First-principles data

With PBEsol, we obtain for ordered InGa0.5Al0.5O3 (space group Cm, No. 8) (applied [001]–[010] shear of +4.5%) a calculated band gap of 1.78 eV.
With SevenNet-0 (machine-learned potential), we obtain for BiSrBa (space group I4/mmm, No. 139) (-1% (001) biaxial strain) a volume of 42.6 Å³/atom.
With PBE, we obtain for CuSnPF (space group P4/mmm, No. 123) a density of states within about 0.2 eV of the Fermi level of 0.150 states/eV per atom and a mean Fermi velocity of 11.79 10⁵ m/s.
With PET-OMat-S (machine-learned potential), we obtain for ordered BaHf0.25Zr0.25Ti0.5O3 (space group Amm2, No. 38) (+2% (100) biaxial strain) a volume of 14.7 Å³/atom.
Calculations on VNb2TaC2 (space group Cm, No. 8) (uniaxially strained by +3.6% along [100], zero transverse strain) with MACE-MPA-0 (machine-learned potential) yield an energy relative to the unstrained cell of 15.84 meV/atom and a uniaxial stress, positive in tension of 9.867 GPa.
With SevenNet-0 (machine-learned potential), we obtain for PdCo3 (space group Imm2, No. 44) a shear modulus (Hill average) of 55.54 GPa, a Young's modulus (Hill average) of 149.4 GPa, a Poisson's ratio (Hill average) of 0.345, a longitudinal speed of sound in a polycrystal of 4.940 km/s, a transverse speed of sound in a polycrystal of 2.403 km/s and an elastic Debye temperature of 348.9 K.
Calculations on SrPb2Si2 (space group P-3m1) with PBEsol yield a density of states within about 0.2 eV of the Fermi level of 0.258 states/eV per atom, a Drude plasma energy (mean over directions) of 3.369 eV, a Drude plasma energy (in the basal plane) of 3.940 eV, a resistivity times mean free path, ρλ (mean over directions) of 31.31 10⁻¹⁶ Ω m² and a resistivity times mean free path, ρλ (in the basal plane) of 23.87 10⁻¹⁶ Ω m².
Calculations on ordered Ta0.5Nb0.5W (space group C2/m, No. 12) (ordered C2/m structure with 44% unlike-atom pairs) with PET-MAD-S 1.6 (machine-learned potential) yield a formation energy of -0.05 eV/atom.
With PBEsol, we obtain for ordered Mg0.5Zn0.5O (space group R-3m, No. 166) an energy relative to the Pmm2 structure of 2.49 meV/atom.
With LDA, we obtain for AlCdS2Cl (space group P2/m, No. 10) (pressure: 1.5 GPa) a volume of 21.0 Å³/atom.
Calculations on Ni3PtGeSi (space group P3m1, No. 156) with PBEsol yield a density of 10.97 g/cm³, a mean distance to the nearest neighbour of 2.386 Å, a lattice constant a of 3.976 Å, a lattice constant c of 5.218 Å and a mean distance from the Pt site to its 14 nearest neighbours of 2.675 Å.
Calculations on In2Eu3O5F2 (space group I4/mmm, No. 139) (keeping the Ba3In2O5F2 lattice) with PBEsol yield a largest spin moment on one atom of 6.893 μB.